{"compound": "gaseous Fe(acac)3⁺", "system": "triplet, cation of: tris(acetylacetonato)iron", "method": "ωB97X-D3(BJ)", "remark": "a ground state's spin is unsure", "Hirshfeld charge on Fe [e]": 0.46, "least positive Hirshfeld charge on one acetylacetonato ligand [e]": 0.17, "most positive Hirshfeld charge on one acetylacetonato ligand [e]": 0.19, "Hirshfeld spin density on Fe": 1.78, "lowest Hirshfeld spin population on one acetylacetonato ligand": 0.05, "highest Hirshfeld spin population on one acetylacetonato ligand": 0.10}